DFT results

rev-vdW-DF2 predicts that the reaction CH2CCH2* → CH2CCH* + H* on Ru(0001) (remark: this method missed its lab check) has an activation barrier relative to the adsorbed reactant of 0.41 eV and an ETS relative to the gas-phase reactant of -2.17 eV.

hybrid DFT (HSE06) gives the complex formed by a missing Si atom and As incorporated on the Si sublattice in 4H-silicon carbide (4H polytype, charge -2, spin 1/2, on the quasi-cubic site of Si and the quasi-cubic site of Si, about C1 symmetry, nucleus: Si with 4 C at 1.83 to 1.91 Å, 1.83 Å from the atom with the most spin) (remark: the isotropic part lacks core polarization) an eigenvalue of A(²⁹Si) closest to zero of 31.1 MHz, a ²⁹Si principal hyperfine coupling constant (intermediate in magnitude) of 31.2 MHz and a largest-magnitude principal value of the ²⁹Si hyperfine tensor of 33.3 MHz.

r2SCAN with semicore states predicts that a Zn atom (bonded to 4 O at 1.98 to 2.10 Å) in melt-quenched amorphous InGaZnO4 (quench rate 3 K/ps) (quenched, defect-free, sample ID 4) (remark: such values missed their lab check; a learned potential made the glass) has a QCC C_Q for Zn-67 of -24.5 MHz.

PBEsol on HSE06 geometries gives the complex formed by an O interstitial and an O interstitial in α-quartz silicon dioxide (charge +1, spin 1/2, about C2 symmetry, nucleus: Si with 4 O at 1.60 to 1.64 Å, 2.75 Å from the atom with the most spin, mean of 2 alike) a Voronoi atomic spin population ρ of 0.000 electrons.